Computed values

N-terminated (10-11) surface of epsilon-phase TaN containing one Al-on-Ta point defect at a depth of 3.3 Å by r2SCAN+rVV10 on rescaled rev-vdW-DF2 geometries (remark: the same calculation in rev-vdW-DF2 missed its lab check on pure metals) → ΔE_sub (Al from Al(s), Ta to Ta(s)) 1.78 eV
one Rh_Si substitutional defect at 5.4 Å depth under the C49-TiSi2(021) surface with Si termination, axis setting a < c < b by BEEF-vdW on rescaled rev-vdW-DF2 geometries (remark: the same calculation in rev-vdW-DF2 missed its lab check on pure metals; the real surface would probably be partly covered by its own adatoms) → ΔE_sub (Rh from Rh(s), Si to Si(s)) 0.65 eV
Rh in place of one Ti atom 0.8 Å below the Si/Ti-terminated TiSi(210) surface, axes b < c < a by r2SCAN+rVV10 on rescaled rev-vdW-DF2 geometries (remark: the same calculation in rev-vdW-DF2 missed its lab check on pure metals) → ΔE_sub (Rh from Rh(s), Ti to Ti(s)) 0.55 eV, segregation energy relative to the equivalent site 5.1 Å below the surface (negative if this site is favored) -0.75 eV
one Rh atom replacing one Si atom 5.6 Å under the Si-terminated (021) face of ZrSi2, in the c < a < b setting by BEEF-vdW on rescaled rev-vdW-DF2 geometries (remark: the same calculation in rev-vdW-DF2 missed its lab check on pure metals) → ΔE_sub (Rh from Rh(s), Si to Si(s)) 0.95 eV
Nb on one Ti site 4.2 Å below the TiN(100) surface by RPBE on rescaled rev-vdW-DF2 geometries (remark: the same calculation in rev-vdW-DF2 missed its lab check on pure metals; run without spin, though it may be magnetic) → ΔE_sub (Nb from Nb(s), Ti to Ti(s)) 1.43 eV
Ta substituting for one Si atom at a depth of 5.4 Å in Sc-terminated ScSi(010), in the c < a < b setting by rev-vdW-DF2 (remark: this method missed its lab check on pure metals; run without spin, though it may be magnetic) → ΔE_sub (Ta from Ta(s), Si to Si(s)) 3.87 eV
Ru(10-10) slab with a single H-for-Ru substitution at 4.6 Å depth, including vacancy formation, with H sitting at the side of the vacancy by r2SCAN+rVV10 on rescaled rev-vdW-DF2 geometries (remark: the same calculation in rev-vdW-DF2 missed its lab check on pure metals) → ΔE_sub for H replacing Ru, gas-phase ½ H2 and solid Ru references 2.56 eV